First-principles data

Calculations on the gas-phase silylation InF3 + SiH2Cl2 → In(SiHCl2)F2 + HF with ωB97X-D3(BJ) yield a length of the newly formed In–Si bond in the first product of 2.51 Å, a MBO of the newly formed In–Si bond in product 1 of 0.89, a Hirshfeld atomic charge of indium in product 1 of 0.68 e, a r_H–F (new bond in product 2) of 0.93 Å and a MBO(H–F) for the new bond in the second product of 0.97.